According to RPBE on r²SCAN geometries, nickel on a titanium site at a coherent twin boundary on (111) passing through the cation plane in titanium mononitride (space group No. 225) (remark: not checked against measurements; the reference site may not be converged; a lower structure may be missing) has a segregation energy (on the site nearest the fault plane, negative if bound) of 0.109 eV.
At the HISS + transition-state theory with r²SCAN prefactors level, oxygen vacancy in 5:1:3 amorphous In-Ga-Zn oxide (In:Ga:Zn cation ratio) (mean over sites) (remark: a learned potential made the glass; not checked against measurements) shows a log10 of the lowest-barrier hop's rate per second (charge +2, the vacancy moves, at 100 °C) of 3.1, a log10 of the lowest-barrier hop's rate per second (charge +2, the vacancy moves, at 250 °C) of 5.9 and a log10 of the lowest-barrier hop's rate per second (charge +2, the vacancy moves, at 400 °C) of 7.5.
According to PBE0-D3(BJ) on r²SCAN+rVV10 geometries, the reaction Si-C + HF → Si-F + H-C of one molecule with one Si-C bond in amorphous Si42C10O64 cell representing H-free SiOC with 9 at.% C (lowest found in a search over such bonds) (remark: barely checked against measurements; the glass is a bond-switching model; probably about 0.2 eV too low, to judge by coupled cluster on molecules) has a transition-state energy (relative to the free gas and the empty glass) of 0.90 eV.
At the LAK on r²SCAN geometries level, an O atom (bonded to 3 Ga; 3.30 Å from the defect) at an O vacancy holding two H (charge +2; as one H on metal and a hydroxyl; the missing O was bonded to 4 Ga; nearest metals Ga at 1.8 Å, Ga at 2.1 Å, Ga at 2.2 Å, Ga at 2.4 Å and Ga at 3.3 Å) in Ga2O3 (amorphous) (remark: such values missed their lab check; a learned potential made the glass) shows a quadrupole coupling C_Q of ¹⁷O of 5.17 MHz.
At the DFT (r2SCAN) level, an O atom (bonded to 4 In; 3.68 Å from the defect) at an O vacancy holding one H (charge +1; as H on metal; the missing O was bonded to 3 In; nearest metals In at 2.0 Å, In at 2.0 Å, In at 2.2 Å, Ga at 3.5 Å and Zn at 3.7 Å) in amorphous multicomponent oxide with In, Ga and Zn cations in a mole ratio of 3:1:2 (remark: such values missed their lab check; a learned potential made the glass) shows a quadrupole coupling C_Q of ¹⁷O of -2.75 MHz and a field-gradient asymmetry η of 0.82.
At the optB88-vdW on rev-vdW-DF2 geometries level, an ordered monolayer of the thiol C12H26S (R-SH → RS* + ½ H2, R = dodecyl) on bare Rh(111) (4.02 molecules per nm², 1 per cell) (remark: not checked against measurements; noisy by about 0.05 eV) shows a work function of the uncoated surface of 5.46 eV.
According to transition-state theory on optB88-vdW//r²SCAN+rVV10, MoCl5 adsorbed on a full inhibitor layer of trichloro(propyl)silane (bound by Si(nPr)Cl3 + H* → SiC3H7Cl2* + HCl; 2.6 per nm²) on amorphous Si3N4, surface groups: 4.3 NH2/nm² + 4.3 NH/nm² (1.16 nm² cell) (remark: not checked against measurements; one patch of a glass that a learned potential made; the slab has a lower form; with estimated vibrations) has a Arrhenius activation energy of molecular desorption (400 °C) of 0.81 eV, a log10 of the rate constant of molecular desorption in s⁻¹ (250 °C) of 8.7, a log10 of the rate constant of molecular desorption in s⁻¹ (400 °C) of 10.5 and a log10 of the rate constant of molecular desorption in s⁻¹ (550 °C) of 11.6.
According to scalar-relativistic r²SCAN, an isolated pair of neutral P and Cr atoms (lowest electronic state found, positive if the Cr end is positive) has a dipole moment (1.1 Å apart) of 2.11 D, a dipole moment (1.2 Å apart) of -0.51 D, a dipole moment (1.3 Å apart) of 0.51 D, a dipole moment (1.4 Å apart) of 1.25 D, a dipole moment (1.5 Å apart) of 1.91 D and a dipole moment (1.6 Å apart) of 2.44 D.
According to scalar-relativistic r²SCAN, a single gas-phase pair of neutral Fe and Ba atoms (lowest electronic state found, the interaction energy over the bare nuclei's repulsion) (remark: not checked against measurements) has a screening function (2.2 Å apart) of -9.67e-05.
At the LAK on r²SCAN geometries level, a Zn atom (neighbours O at 1.91, 1.93, 1.96 and 2.00 Å; nearest metal Zn at 2.96 Å; 6.22 Å from the defect) at interstitial H (charge 0; as H on metal; nearest metals Zn at 1.6 Å, In at 2.0 Å, Zn at 2.5 Å, Zn at 2.7 Å and Ga at 3.0 Å) in InGaZnO4 (amorphous) (remark: a learned potential made the glass; the structure isn't a minimum in HSE06; the isotropic part lacks core polarization; this form is never the stable one in HSE06) shows an isotropic ⁶⁷Zn hyperfine coupling of -4.3 MHz, a principal ⁶⁷Zn hyperfine value (smallest in size) of -2.9 MHz, a principal ⁶⁷Zn hyperfine value (middle in size) of -3.1 MHz and a principal ⁶⁷Zn hyperfine value (largest in size) of -6.8 MHz.
At the PBEsol ΔSCF on r²SCAN+rVV10 geometries level, an O atom (bonded to C and Hf; accepting an H bond from O; one of 3 alike) of intact adsorbed Hf(OMe)4 on hydroxyl-terminated α-Al2O3(0001) at a bridging OH coverage of 15.3 nm⁻² (coverage 0.73 per nm²) (remark: not checked against measurements) shows a core-level O 1s binding-energy shift (relative to O bonded to C and Hf in gaseous Hf(OMe)4) of -1.78 eV.
At the DFT-PBEsol level, the band of the scissor of SiH2 bonded to C and Si (one mode per cell) at the reacting site after the step SiH3CH3(g) → SiH2CH3* + H* (at an adatom and the nearest rest atom (bare Si and bare Si)) on clean Si(111)-2×2 with adatoms (1.5 nm² cell) (remark: the product may have lower forms) shows a harmonic wavenumber of 881 cm-1.